[r²SCAN+rVV10 on rev-vdW-DF2 geometries] bare Cu(100), ordered monolayer of the phosphonic acid C12H27O3P (R-PO(OH)2 → RPO3H* + ½ H2, R = dodecyl), 5.26 molecules per nm², 2 per cell (remark: not checked against measurements; a proton has passed between the heads, so the equation gives their average form): per-molecule reaction energy ΔE_r (from the uncoated surface and gaseous reactant, ΔE_r < 0 favorable) = -2.97 eV